Simulation summary

Ru₃Ag₂Co₂ (C2/m, #12) was studied in GGA-PBEsol, where its total magnetic moment per atom equals 0.42 Bohr magnetons per atom.
Within GGA-PBEsol, α-nickel(II) molybdate (biaxial ε∥ = +1.6%, (001) plane) is found to have a total magnetic moment per atom of 0.33 Bohr magnetons per atom.
CMn₂ (C2/m, #12) (up-down-up-down spin configuration) was studied in MGGAC, where its total magnetic moment per atom equals 0.00 Bohr magnetons per atom.
Within vdW-DF-cx, BaCrPO₆ (P312, #149) (lattice fixed to that of BaMoPO₆) is found to have a total magnetic moment per atom of 0.11 Bohr magnetons per atom.